DFT results

reaction RuCp2* → Ru(Cp)* + (Cp)* on Ru(10-15) precovered with 8.9 NH per nm², cell cross-section 1.69 nm^2 by r²SCAN+rVV10//rev-vdW-DF2 (remark: the same calculation in rev-vdW-DF2 missed its lab check on clean surfaces' barriers) → activation barrier from the adsorbed reactant 1.34 eV, energy of the transition state relative to the gas-phase reactant 0.29 eV
surface reaction CH₃OH_ads → CH₃O_ads + H_ads on Ir(111) with 3.9 × 10¹⁴ cm⁻² of preadsorbed CO, cell cross-section 1.03 nm^2 by optB88-vdW//rev-vdW-DF2 (remark: the same calculation in rev-vdW-DF2 missed its lab check on clean surfaces' barriers) → activation barrier from the adsorbed reactant 0.77 eV, reverse activation barrier from the separately adsorbed products 0.47 eV, energy of the transition state less that on the clean surface, both relative to the gas 0.15 eV
reaction Rh(acac)(cod)* → Rh(cyclo[CCH2CH2CHCHCH2CH2CH])(acac)* + H* on Rh(211) precovered with 1.1 acac per nm², 1.78 nm² cell, acac: acetylacetonate, cod: 1,5-cyclooctadiene by RPBE//rev-vdW-DF2 (remark: the reactant is unbound in this method, so this means little) → activation barrier from the adsorbed reactant 0.32 eV